DFT results

At the r2SCAN level, Ca₃Mg₃Ni₄O₁₂ [Cmmm, orthorhombic] shows an average Mg nearest-neighbor distance of 2.054 Å.